Computed values

With PBEsol+DMFT, we obtain for cubic GaFe (Pm-3m) a computed band gap of 0.00 eV. With r²SCAN+D3(BJ)-ATM, we obtain for rhombohedral MgSc2O4 (R3m) (remark: without LO-TO splitting) a highest optical phonon frequency at Γ of 671 1/cm. With hybrid DFT (HSE06), we obtain for trigonal InCuSb (P3m1) a DOS within ~0.2 eV of EF of 0.356 states/eV per atom and a mean magnitude of the group velocity on the Fermi surface of 12.07 10⁵ m/s. Calculations on tetragonal Ni2RuW (I-4m2) with HSE12s yield a V/N of 12.3 Å³/atom.